Simulation summary

Q: What does VASP (PBE, rigid bands) give for CN|Si3|H at +1% strain with 6×10¹² electrons per cm²?
A: The Stark shift of the gap is 3 meV, the gate voltage is -2.84 V and the capacitance-equivalent thickness is 1.86 nm.

Task: estimate the VASP (PBE, rigid bands) result for the H/Ge2Si2/H slab under 1% compressive strain at an electron density of 1.5×10¹³ cm⁻².
Answer: Stark shift of the gap 115 meV, gate voltage 2.06 V and capacitance-equivalent thickness 1.72 nm